- Cu1 I1 Te2 [P21/c], +4.5% shear strain between [001] and [010]: PBE+D3(BJ) (remark: doubtful: it relaxed to a cell whose proportions differ from the given one's by over 8%) electron effective mass m* 0.44 m_e
- Fe-Pt-Ni compound Fe8PtNi3 [P-3m1]: AM05 (remark: doubtful: it includes the strain energy of another functional's geometry) formation energy 0.1 eV atom⁻¹
- BiSbSe3, sheet: rev-vdW-DF2 theoretical energy band gap 0.7 eV
- Bi1 Cu1 O1 Te1 [P4/nmm], +3% uniaxial strain along [001]: PBE density of states within about 0.2 eV of the Fermi energy 0.129 states/eV per atom